Crystal  Symmetry  System  Functional  Remark  Result
orthorhombic Ni2CoB3  Cmcm  -  DFT (PBE)  -  N(E) within ~0.4 eV of E_F 0.419 states/eV per atom; energy relative to the ordered Amm2 structure 0.887 meV/atom
Zr6CoAlSb  P-62m  -  DFT (PBE)  -  N(E) within ~0.4 eV of E_F 0.918 states/eV per atom
trigonal HfWCr2N4  P3m1  in the Cr2WMoN4 lattice  DFT (r2SCAN)  doubtful  N(E) within ~0.4 eV of E_F 0.481 states/eV per atom
HfTi2V3N6  C2/m  -2% uniaxial strain along [001]  DFT-LDA  -  N(E) within ~0.4 eV of E_F 0.564 states/eV per atom
orthorhombic GaInAg2Te4  Ama2  -  DFT-LDA  -  N(E) within ~0.4 eV of E_F 0.169 states/eV per atom; energy relative to the ordered I-4 structure 46.48 meV/atom
tetragonal Pd2Co2RuSi10  I4mm  12 GPa  DFT (PBEsol)  -  N(E) within ~0.4 eV of E_F 0.272 states/eV per atom
tetragonal PtBe12  I4/mmm  uniaxial [001] strain of +2.25%, laterally clamped  AM05  -  N(E) within ~0.4 eV of E_F 0.154 states/eV per atom; E_strain 4.095 meV/atom; applied uniaxial stress (σ > 0 for tension) 6.850 GPa
trigonal Sn7Si5  P3m1  [11-20] axis strained uniaxially by +2.4%  DFT (PBEsol)  doubtful: the k-mesh, or the interpolation on it, may be too coarse  N(E) within ~0.4 eV of E_F 0.200 states/eV per atom
orthorhombic ReMo3S8  Pmm2  (010) in-plane biaxial strain of -1.6%  rev-vdW-DF2  -  N(E) within ~0.4 eV of E_F 0.236 states/eV per atom; E_strain 6.854 meV/atom; mean in-plane normal stress in the tension-positive convention -3.845 GPa
tetragonal NbFeBa2O6  P4/mmm  nonmagnetic calculation  DFT (PBEsol)  doubtful  N(E) within ~0.4 eV of E_F 0.554 states/eV per atom
rhombohedral Ru11Mo  R32  -  rVV10  -  N(E) within ~0.4 eV of E_F 0.908 states/eV per atom
Zr5CuPb3  P63/mcm  +1% biaxial strain in the (0001) plane, other dimensions held  DFT (PBE)  -  N(E) within ~0.4 eV of E_F 0.800 states/eV per atom; E_strain 3.571 meV/atom; mean in-plane normal stress in the tension-positive convention 2.468 GPa
monoclinic Fe2Pd  C2/m  -  DFT (PBE)  not the ground state  N(E) within ~0.4 eV of E_F 1.083 states/eV per atom; maximum site-projected spin moment 2.275 μB
tetragonal Cu3YBa2O8  P4/mmm  -  DFT (r2SCAN)  -  N(E) within ~0.4 eV of E_F 0.452 states/eV per atom
rhombohedral TiBe3  R-3m  [11-20] axis strained uniaxially by +2.4%  DFT (PBEsol)  -  N(E) within ~0.4 eV of E_F 0.532 states/eV per atom; spin polarisation near the Fermi level -8.99 %; maximum site-projected spin moment 0.587 μB; E_strain 4.036 meV/atom; applied uniaxial stress (σ > 0 for tension) 5.319 GPa
tetragonal Sb2TaReO8  I-4  -  DFT (r2SCAN)  -  N(E) within ~0.4 eV of E_F 0.190 states/eV per atom; spin polarisation near the Fermi level 52.68 %; maximum site-projected spin moment 0.115 μB